Calculated properties

[HSE06+D3(BJ)] POFCl2 (P21/c, No. 14), at a pressure of 2 GPa: lowest q = 0 optical phonon frequency ν_opt (minus sign if imaginary) = 30.75 cm-1
[PET-OMAD-S (machine-learned potential)] TaNb2Au6In3 (Cmmm, No. 65): lowest q = 0 optical phonon frequency ν_opt (minus sign if imaginary) = 53.93 cm-1
[DFT (PBEsol)] ZnPt2In (Pmm2, No. 25): lowest q = 0 optical phonon frequency ν_opt (minus sign if imaginary) = 46.66 cm-1
[DFT (PBEsol)] NbPdPt (I4mm) (remark: doubtful: differences from other cells or methods may come from unequal k-meshes, smearings or other settings): lowest q = 0 optical phonon frequency ν_opt (minus sign if imaginary) = 130.2 cm-1
[r2SCAN+D3(BJ)] wurtzite beryllium selenide (P63mc, No. 186): lowest q = 0 optical phonon frequency ν_opt (minus sign if imaginary) = 100.8 cm-1, average κL at 300 K = 90.26 W/(m·K), κ_lat ⊥ c at 300 K = 91.58 W/(m·K), c-axis lattice thermal conductivity at 300 K = 87.62 W/(m·K), average κL at 300 K (isotopically pure) = 216.4 W/(m·K)
[DFT (PBEsol)] TaV2SiC4 (P3m1, No. 156), (10-10)-plane biaxial strain: -2%: lowest q = 0 optical phonon frequency ν_opt (minus sign if imaginary) = 70.94 cm-1
[PET-OMat-S (machine-learned potential)] Ag2HgZrTe4 (I-42m, No. 121): lowest q = 0 optical phonon frequency ν_opt (minus sign if imaginary) = 24.78 cm-1
[HSE06 hybrid DFT] Co2TiSi2 (I4/mmm, No. 139): lowest q = 0 optical phonon frequency ν_opt (minus sign if imaginary) = 171.5 cm-1
[PET-MAD-S 1.6 (machine-learned potential)] CaZrP (P4/nmm, No. 129): lowest q = 0 optical phonon frequency ν_opt (minus sign if imaginary) = 151.5 cm-1
[r2SCAN meta-GGA] BeZn5SSe5 (Pm, No. 6), at a pressure of 1 GPa: lowest q = 0 optical phonon frequency ν_opt (minus sign if imaginary) = 50.94 cm-1, average ε∞ = 6.098, static refractive index n(0) averaged over directions = 2.470
[DFT (PBEsol)] Al5N2P2As (Imm2), on the lattice of Ga5N2P2As: lowest q = 0 optical phonon frequency ν_opt (minus sign if imaginary) = 87.32 cm-1
[HSE06 hybrid DFT] dicalcium cuprate (Ca2CuO3) (Immm, No. 71), under uniaxial strain of +1.5% in the [001] direction, other dimensions fixed: lowest q = 0 optical phonon frequency ν_opt (minus sign if imaginary) = 158.2 cm-1
[r2SCAN meta-GGA] Y6Cu2AlIn3 (I4mm): lowest q = 0 optical phonon frequency ν_opt (minus sign if imaginary) = 39.02 cm-1
[DFT (PBEsol)] TaPd2In (P4/mmm): lowest q = 0 optical phonon frequency ν_opt (minus sign if imaginary) = 94.78 cm-1, phonon-induced electrical resistivity parallel to the basal plane at 300 K = 19.35 μΩ-cm, phonon-limited electrical resistivity ρc at 300 K = 18.73 μΩ-cm, electron-phonon coupling constant λ = 0.666, 300 K electron mean free path = 5.897 nm
[BLYP] LiIrTe2 (P-3m1, No. 164): lowest q = 0 optical phonon frequency ν_opt (minus sign if imaginary) = 127.7 cm-1
[r2SCAN meta-GGA] CdZn4Se2Te3 (R3m, No. 160), at the lattice parameters of CdZn4S2Te3: lowest q = 0 optical phonon frequency ν_opt (minus sign if imaginary) = 25.01 cm-1
[HSE06 hybrid DFT] CaMgIn (P4/nmm, No. 129), at a pressure of 4 GPa: lowest q = 0 optical phonon frequency ν_opt (minus sign if imaginary) = 78.61 cm-1
[rVV10] PtTe5 (Cmmm), at 3 GPa: lowest q = 0 optical phonon frequency ν_opt (minus sign if imaginary) = 18.21 cm-1
[rVV10] InGaAt6 (C2, No. 5): lowest q = 0 optical phonon frequency ν_opt (minus sign if imaginary) = 23.83 cm-1
[HSE06 hybrid DFT] AlInGa2S4Se2 (P1, No. 1), +0.8% axial strain in the [010] direction: lowest q = 0 optical phonon frequency ν_opt (minus sign if imaginary) = 45.49 cm-1
[DFT (PBEsol)] MnP-type vanadium(II) sulfide, +1% (001) biaxial strain, out-of-plane dimension fixed: lowest q = 0 optical phonon frequency ν_opt (minus sign if imaginary) = 119.6 cm-1
[PET-OMat-S (machine-learned potential)] CaSc2Ni3 (P4/mmm, No. 123): lowest q = 0 optical phonon frequency ν_opt (minus sign if imaginary) = 77.00 cm-1
[r2SCAN meta-GGA] Cu3VSe3Te (R3m, No. 160): lowest q = 0 optical phonon frequency ν_opt (minus sign if imaginary) = 71.16 cm-1, average κL at 300 K = 6.125 W/(m·K), κ_lat ⊥ c at 300 K = 6.032 W/(m·K), c-axis lattice thermal conductivity at 300 K = 6.310 W/(m·K), average κL at 300 K (isotopically pure) = 6.251 W/(m·K)
[HISS+SOC] Cd3HgZn2Te6 (P3m1, No. 156): lowest q = 0 optical phonon frequency ν_opt (minus sign if imaginary) = 19.90 cm-1